C4 Ti1 W3 (Cmmm) by optB86b-vdW → formation energy per atom -0.17 eV/atom
MgCdSTe (P3m1), -0.5% uniaxial strain along [0001] by HSEsol → calculated smallest direct gap 1.484 eV, E$_{strain}$ 0.151 meV per atom, axial stress under uniaxial loading (tensile positive) -0.297 GPa
Al2BP3 (I-4m2), +2.25% shear strain between [110] and [001] by MGGAC → calculated smallest direct gap 1.862 eV
Al3 Fe1 Ir2 (P4/mmm) by r²SCAN+SOC → net spin moment 0.02 Bohr magnetons per atom
Au2 Pd3 Zr1 (Cmmm), +1% equibiaxial strain in (001) by DFT (r2SCAN) → unit cell dimension a 4.126 Å, b lattice parameter 12.51 Å, lattice constant c 3.879 Å, ρ 13.35 g/cm3, average nearest-neighbor distance ⟨d$_{NN}$⟩ 2.817 Å, min. Pd–1NN distance 2.812 Å
SrCO$_3$ (strontium carbonate) (Imm2) by DFT-LDA → lowest ω$_{opt}$(Γ) (< 0 if imaginary) 82.31 cm⁻¹
Ag1 O3 Se1 (P2$_1$/m), +4.5% equibiaxial strain in (001) by r²SCAN+D4 → E$_{strain}$ 19.74 meV per atom, ⟨σ$_∥$⟩ (tension positive) 5.253 GPa
ordered AlAs$_{0.8}$Sb$_{0.2}$ (I$\bar{4}$) by SCAN → hole conductivity effective mass (directional harmonic mean) 0.248 m_e
Ag3 Au2 Cu1 Sn2 (Amm2), in the unit cell of Ag$_3$CuNi$_2$Sn$_2$ by DFT (PBEsol) → electrical resistivity at 300 K 7.8 μΩ·cm
C4 Mo2 Ta1 W1 (Pmm2) by PET-OMat-S (machine-learned potential) (remark: without LO-TO splitting) → highest Γ-point phonon frequency 717 cm⁻¹
Ag2 Al3 Pd1 Zr3 (P$\bar{6}$2m) by hybrid DFT (HSE06) → DOS within ~0.2 eV of E$_F$ 0.339 states/eV per atom
ordered MgCd$_{1.5}$Zn$_{0.5}$Sc (P$\bar{4}$m2) by DFT-LDA → atomic volume 18.4 Å³/atom
Rh5 Zn1 (P4/mmm) by DFT (r2SCAN) → unit cell dimension a 2.705 Å, lattice constant c 11.18 Å, ρ 11.77 g/cm3, average nearest-neighbor distance ⟨d$_{NN}$⟩ 2.663 Å, min. Rh–1NN distance 2.649 Å, longest Rh–neighbour distance in the first coordination sphere 2.705 Å
MgGa2S2Te2 (C2) by hybrid DFT (HSE06) → formation energy per atom -0.78 eV/atom
delafossite YCuO$_2$ (R$\bar{3}$m) by DFT-LDA → atomic volume 14.7 Å³/atom
Cd1 Mn1 S2 (Pmm2) by PBE0 (remark: not the ground state) → atomic volume 24.0 Å³/atom
C1 Ge2 Si4 Sn1 (Pm), ε$_{biax}$ = +2% in the (001) plane, all other strains zero by DFT (r2SCAN) → average nearest-neighbor distance ⟨d$_{NN}$⟩ 2.204 Å, min. Si–1NN distance 1.894 Å, longest Si–neighbour distance in the first coordination sphere 2.571 Å
Cs2 Te5 (C2/m) by DFT (PBEsol) → atomic volume 40.2 Å³/atom
ordered Cd$_{0.4}$Zn$_{0.6}$Te (I$\bar{4}$m2) by DFT (PBEsol) → hole conductivity effective mass (directional harmonic mean) 0.166 m_e, G$_H$ 19.12 GPa, Young's modulus E in the Hill approximation 50.43 GPa, elastic stiffness c11 76.14 GPa, elastic stiffness c12 23.84 GPa
Br6 I3 Li2 Na1 (C2/m) by hybrid DFT (HSE06) → atomic volume 33.7 Å³/atom
half-Heusler HfIrSb (F$\bar{4}$3m) by vdW-DF2 (remark: without LO-TO splitting) → highest Γ-point phonon frequency 151 cm⁻¹
Lu4 S1 (R$\bar{3}$m) by DFT (r2SCAN) → lowest ω$_{opt}$(Γ) (< 0 if imaginary) 44.98 cm⁻¹
Na3 Nb1 Se4 (I$\bar{4}$3m) by TPSSh → atomic volume 26.0 Å³/atom
ordered Ti$_{1.5}$Hf$_{0.5}$In (P4/mmm) by DFT (r2SCAN) (remark: doubtful) → c-axis Drude plasma frequency 2.403 eV, ρλ product along [001] 34.49 10⁻¹⁶ Ω m²